PBE+D3(BJ) predicts that the (0 1 0) facet of Cu$_2$Al$_5$ [#2] (5.7 Å film) has a work function Φ of 4.19 eV. PBEsol gives a sheet of ZnGa2S4 an a of 3.655 Å and a thickness between the outermost atoms of 8.967 Å. HSE06@PBE gives the (11$\bar{2}$0) facet of Al$_2$CS [#156] (8.6 Å film) a calculated energy gap of 2.20 eV. r2SCAN gives Pd$_{Ni}$ (site 2 of 3) in Co$_3$Pt$_2$Ni$_3$ [#47] (8.33% Pd) a density of states within about 0.4 eV of the Fermi energy of 0.837 states/eV per atom, a spin polarization near the Fermi level of -68.92 %, a net spin magnetic moment per cell of 36.33 μB and a largest local magnetic moment (spin contribution) of 2.117 μB. PBEsol predicts that the (0 1 0) facet of Cd$_2$ZnS$_2$Se [#44] (12.2 Å film) has a valence band maximum below the vacuum level of 5.72 eV. PBE gives the (0 1 0) facet of WGeSi [#42] (20.9 Å film) a work function Φ of 4.36 eV. PBE predicts that the (10$\bar{1}$0) facet of hexagonal Laves phase Be$_2$V (11.3 Å film) has a density of states within about 0.2 eV of the Fermi energy of 0.623 states/eV per atom. r2SCAN+D3(BJ) predicts that a neutral S vacancy (site 3 of 4) in HfSnS4 [P3m1] (24-atom cell) (remark: doubtful: the moment doesn't fit the electron count, so bands are partly filled on this k-mesh) has a net spin magnetic moment per cell of 1.38 μB and a largest local magnetic moment (spin contribution) of 0.199 μB. LDA gives the (0 1 0) facet of NbW$_2$ [#69] (6.8 Å film) a density of states within about 0.2 eV of the Fermi energy of 1.132 states/eV per atom. PBE predicts that a neutral O vacancy (site 3 of 6) in GaAlO3 [P1] (30-atom cell, from the pure elements) has a defect formation energy of 3.59 eV. PET-OMAD-S (machine-learned potential) gives the (1 0 0) facet of Ga$_3$Al$_2$Sb$_5$ [#44] (6.5 Å film) a surface energy of 0.56 J/m². PBE predicts that the (11$\bar{2}$0) facet of CdSiN$_2$ [#160] (4.8 Å film) has a calculated energy gap of 0.47 eV.